{"formula": "ferroelectric LiNbO3", "sg": "R3c", "case": "neutral O interstitial, 40-atom cell", "xc": "PBEsol", "largest displacement magnitude among host-lattice atoms [angstrom]": 0.770}
{"formula": "cubic spinel zinc gallate", "case": "neutral vacant Ga site (VGa), 28-atom cell, from the pure elements", "xc": "MACE-MPA-0 (machine-learned potential)", "E_f [eV]": 8.90}
{"formula": "ordered In0.25Ga0.75Te0.5S0.5", "sg": "P3m1, trigonal", "case": "neutral vacant Ga site (VGa) (site 2 of 3), 32-atom cell", "xc": "LDA", "remark": "doubtful", "total magnetization of the cell [Bohr magnetons]": 0.000, "largest atomic spin magnetic moment [Bohr magnetons]": 0.000}
{"formula": "SmCd", "sg": "Pm-3m, cubic", "case": "(110) surface plane, 5.5 Å film", "xc": "r2SCAN", "remark": "doubtful: it includes the strain energy of another functional's geometry", "surface energy γ [J/m²]": 0.61}
{"formula": "ZrHO", "sg": "F-43m, cubic", "xc": "TPSS", "remark": "doubtful", "average DOS within approximately ±0.4 eV of the Fermi level [states/eV per atom]": 0.689}
{"formula": "FeCoNi", "sg": "I4mm, tetragonal", "case": "(100) surface plane, 6.1 Å film", "xc": "EAM (force field)", "surface energy γ [J/m²]": 2.02}
{"formula": "AgAl", "sg": "P-6m2, hexagonal", "xc": "revPBE+D3(BJ)", "average DOS within approximately ±0.2 eV of the Fermi level [states/eV per atom]": 0.236, "average Fermi velocity [10⁵ m/s]": 10.08}
{"formula": "MnZn", "sg": "Pm-3m, cubic", "case": "Ni on the Mn site (NiMn), 6.25% Ni", "xc": "PBEsol", "average DOS within approximately ±0.4 eV of the Fermi level [states/eV per atom]": 0.597, "spin polarization around the Fermi energy [%]": -42.53, "total magnetization of the cell [Bohr magnetons]": 41.44, "largest atomic spin magnetic moment [Bohr magnetons]": 2.835}